Compound, System, Functional, Remark, Shift in adsorption energy vs. the clean surface (positive if weaker) [eV]
Rh(acac)3 on the B-covered Rh(211) surface (B coverage 11.2 nm⁻²), "1.78 nm² cell, acac: acetylacetonate", r2SCAN+rVV10//rev-vdW-DF2, the same calculation in rev-vdW-DF2 missed its lab check on clean surfaces; the surface itself rearranges; the clean surface was searched harder than the layer; the slab's lower magnetic state isn't used, 0.35
OH adsorbed on a (110) molybdenum surface already carrying 2.3 ethylcyclopentadienyl ligands per square nanometer, supercell area of 1.75 nm², RPBE//rev-vdW-DF2, the same calculation in rev-vdW-DF2 missed its lab check on clean surfaces; the clean surface's cell may differ in width, 0.38
adsorbed SiCl on Si-terminated Mo3Si(110) carrying 8.9 pre-adsorbed C per nm², supercell area of 1.35 nm², r2SCAN+rVV10//rev-vdW-DF2, "the same calculation in rev-vdW-DF2 missed its lab check on clean surfaces; the surface itself rearranges; the layer rearranges into a higher form than its reference, and a lower one may exist; may include a further rebuilding of the surface; the clean surface was searched harder than the layer", 0.70
O-precovered Ir(111) (9.7 O per nm²) with adsorbed N2O, supercell area of 1.03 nm², r2SCAN+rVV10//rev-vdW-DF2, the same calculation in rev-vdW-DF2 missed its lab check on clean surfaces; the search may have missed a lower arrangement of the layer; it binds differently on the clean surface, 0.44
CH3OH on Ru(10-15) + 2.4 Me-amd/nm² precoverage, "1.69 nm² cell, Me-amd: N,N'-dimethylacetamidinate", rev-vdW-DF2, this method missed its lab check on clean surfaces; the clean surface's cell may differ in width, 0.33